First-principles data

When the (1 0 0) face of La5In3 intermetallic (No. 140) (slab thickness = 12.7 Å) is calculated with HISS (remark: doubtful: it includes the strain energy of another functional's geometry), the surface energy γ is 1.03 J/m^2.

When neutral Y(In) in YNi2In intermetallic (No. 194) (supercell of 32 atoms) is calculated with HISS, the D(E) averaged from about 0.4 eV below to about 0.4 eV above EF is 0.476 states/eV per atom.

We ran r2SCAN+D3(BJ) on Bi(Mo) (site 2 of 2) in titanium molybdenum sulfide TiMo2S6 (No. 8) (substituted fraction x = 1/6) and found that its energy of substitution is 4.54 eV.

When the (10-10) face of YRuCo2Ga4 intermetallic (No. 166) (slab thickness = 3.5 Å) is calculated with DFT-PBEsol, the average nearest-neighbor distance is 2.445 angstrom, the z_max − z_min of the slab's atomic positions is 4.388 angstrom and the min. internuclear distance is 2.258 angstrom.

We ran OFR2 on a neutral N interstitial in ZrTiCSe (P-6m2) (32-atom cell, from the pure elements) (remark: doubtful: it includes the strain energy of another functional's geometry) and found that its defect formation energy is 1.25 eV.

We ran DFT-PBEsol on Gd(Hf) in cotunnite hafnium oxide (No. 62) (doped with 25% gadolinium) and found that its total magnetic moment per cell is 6 μ_B and its largest on-site spin moment is 6.787 μ_B.

When SrMgRh4 intermetallic (No. 216) is calculated with DFT-PBEsol, the heat of formation is -0.16 eV/atom.

We ran BEEF-vdW on Ga(B) (site 3 of 3) in hafnium boride Hf2B3 (No. 63) (substituted fraction x = 1/30) and found that its D(E) averaged from about 0.4 eV below to about 0.4 eV above EF is 0.293 states/eV per atom.

When neutral V(Hg) (site 1 of 2) in mercury zinc selenide Hg2ZnSe3 (No. 156) (24-site supercell, all Δμ = 0 relative to the elemental phases) is calculated with AM05 (remark: doubtful: it includes the strain energy of another functional's geometry), the defect formation energy is 1.94 eV.

We ran r2SCAN+SOC on TaNbMo2 intermetallic (No. 35) (remark: doubtful: it includes the strain energy of another functional's geometry) and found that its heat of formation is -0.07 eV/atom.

We ran DFT-r2SCAN on AuIn8Bi2 intermetallic (No. 12) and found that its computed E_gap is 0.00 eV.

When Hf3ZrCo4Ni4In4 (No. 215) is calculated with DFT (LDA) (remark: doubtful), the heat of formation is -0.38 eV/atom.

When a Ti2GeSi3(1 1 0) slab (No. 25) (slab thickness = 9.0 Å) is calculated with optPBE-vdW, the E_vac − EF is 4.12 eV.

When a (10-10) film of barium oxide (thickness t ≈ 8 Å) is calculated with HISS+SOC, the E_vac − E_CBM is 0.78 eV.

We ran DFT-PBEsol on the (1 1 0) face of Au2Ag7Ga2 intermetallic (No. 12) (slab thickness = 9.3 Å) and found that its E_vac − EF is 4.57 eV.

When an YAgSSe(0 0 1) slab (No. 4) (slab thickness = 13.0 Å) is calculated with N12-SX, the computed E_gap is 2.50 eV.

When a rock-salt neptunium monoselenide(1 1 0) slab (slab thickness = 8.0 Å) is calculated with DFT (LDA), the D(E) averaged from about 0.2 eV below to about 0.2 eV above EF is 4.307 states/eV per atom, the near-EF spin polarization is 90.67 % and the largest on-site spin moment is 3.816 μ_B.

We ran SCAN on a neutral K vacancy (8-fold site) in K3CrO8 (I-42m) (24-atom cell, from the pure elements) (remark: doubtful: it includes the strain energy of another functional's geometry) and found that its defect formation energy is 4.11 eV.

When ZrGe2O6 (No. 162) is calculated with DFT-r2SCAN (remark: doubtful), the me* is 0.91 m_e.

We ran optB86b-vdW on Co(Cu) (4-fold site) in manganese copper selenide Mn3Cu3Se8 (No. 166) (substituted fraction x = 1/6) (remark: doubtful) and found that its D(E) averaged from about 0.4 eV below to about 0.4 eV above EF is 0.621 states/eV per atom, its near-EF spin polarization is -5.61 %, its total magnetic moment per cell is 13.75 μ_B and its largest on-site spin moment is 2.597 μ_B.

When Ge(Al) (site 1 of 2) in TiNbAl2 intermetallic (No. 119) (substituted fraction x = 1/18) is calculated with DFT-PBEsol, the D(E) averaged from about 0.4 eV below to about 0.4 eV above EF is 0.661 states/eV per atom.

When the (100) surface of La2TaN3O (Immm) (9.9 Å film) is calculated with HISS (remark: doubtful: it includes the strain energy of another functional's geometry), the surface energy γ is 1.48 J/m^2.

We ran DFT-HSE06 on the (110) surface of Y2HfN3 (I4/mmm) (9.5 Å film) and found that its computed E_gap is 0.00 eV.

When a HfZrSbAs(11-20) slab (No. 164) (slab thickness = 9.7 Å) is calculated with DFT-r2SCAN, the surface energy γ is 1.48 J/m^2.